r2SCAN predicts that L10 IrV (space group P4/mmm, no. 123) (+3.6% shear, axes [110] and [001]) has a lowest q = 0 optical phonon frequency ν_opt (minus sign if imaginary) of 165.3 cm-1.